1. cubic AuBiIn (F-43m): r2SCAN meta-GGA (remark: without LO-TO splitting) highest zone-center phonon 93 cm⁻¹
2. MoB3 (R-3m): DFT (PBEsol) (remark: without LO-TO splitting) highest zone-center phonon 974 cm⁻¹
3. rhombohedral MgHgZn2S4 (R3m): DFT (PBEsol) (remark: without LO-TO splitting) highest zone-center phonon 375 cm⁻¹
4. RaPbSO6 (P312): HSE06 hybrid DFT (remark: without LO-TO splitting) highest zone-center phonon 740 cm⁻¹